Simulation summary

Within r2SCAN, a substitutional C impurity at the Hf site in ferroelectric orthorhombic HfO₂ (remark: this charge state isn't settled) is found to have a net atomic charge of C from Bader analysis, defect charge state -4 of 0.02 e.